First-principles data

According to HSE06+D3(BJ), an O vacancy near the interface between amorphous Al₂O₃ and monolayer WSe₂, Al₂O₃ on top (site in the amorphous Al₂O₃ film, 4.9 Å off interface 2, CN = 3 (Al)) (remark: one site in one model; not converged with the cell's size; a lower structure may be missing; this method missed its lab check) has a CTL (+2/0) referenced to the VBM of single-layer WSe₂ of 1.27 eV, an adiabatic (+2/0) trap level below the monolayer WSe₂ conduction band of 0.48 eV, a +2/0 trap level above the valence band edge of amorphous Al₂O₃ of 3.56 eV and a separation between the amorphous Al₂O₃ conduction-band edge and the +2/0 trap level, EC − Et of 1.88 eV.